DFT results

r2SCAN run on chromium cobalt boride (Cr2CoB2) [P4/mbm, tetragonal] finished: quadrupole coupling size (Co) = 7.70 MHz, highest NQR line (Co) = 1.65 MHz, field gradient Vzz (B) = 0.10 ×10²¹ V/m², field gradient's asymmetry (B) = 0.45, quadrupole coupling size (B) = 0.100 MHz, highest NQR line (B) = 0.052 MHz
r2SCAN+U run on NiIrSbO6 [P42nm] finished: quadrupole coupling size (Sb) = 111 MHz, highest NQR line (Sb) = 32.8 MHz
r2SCAN+U+rVV10 run on NiSO4 [P21/m] finished: quadrupole coupling size (S) = 4.76 MHz, highest NQR line (S) = 2.67 MHz
r2SCAN+rVV10 run on rubidium indium tin chloride (RbInSnCl6) [P312, trigonal] finished: quadrupole coupling size (In) = 2.70 MHz, highest NQR line (In) = 0.450 MHz, field gradient Vzz (Sn) = 2.45 ×10²¹ V/m², field gradient's asymmetry (Sn) = 0.00, field gradient Vzz (Cl) = 9.73 ×10²¹ V/m², field gradient's asymmetry (Cl) = 0.79